Calculated properties

* zinc-blende aluminum monophosphide, Ge_P, net charge -1 e: DFT (PBEsol) Ge–Al distance to the 4 nearest Al neighbors 2.39 Å, longitudinal force constant Φ_L(Ge–Al) for the 4 Al atoms nearest to Ge 7.8 eV/Å²